Computed values

According to r2SCAN, Chevrel-phase Mo3S4 has a shear modulus of 28 GPa and a Young's modulus of 75 GPa.

According to r2SCAN, Ca2AgO3 (calcium silver oxide) [C2/c, No. 15] has a shear modulus of 59 GPa and a Young's modulus of 151 GPa.

According to r2SCAN, Y8Pt8O27 (yttrium platinum oxide) [Pmm2, No. 25] has a magnetic moment of 0.00 μB/atom.

According to the bands' velocities (r2SCAN, with PBEsol's spin-orbit correction), La2BiTe (lanthanum bismuth telluride) [R-3m, No. 166] (spin-orbit: if heavy) has a plasma energy in r2SCAN, with any correction for spin-orbit coupling of 3.64 eV.

At the HSE06 level, KMgHF2 [Pmma, No. 51] shows a computed band gap of 6.16 eV.

According to r2SCAN+U, SrWO4 (strontium tungsten oxide) [Ia-3d, No. 230] has a bulk modulus of 46 GPa. Measurements on SrWO4 (I41/a) find a bulk modulus of 64 GPa.

According to r2SCAN, HfH3 (hafnium hydride) [Pm-3n, No. 223] has a volume of 6.8 Å³/atom.

At the r2SCAN+rVV10 level, Cd2GeTe2Se [R3m] shows a volume of 30.0 Å³/atom.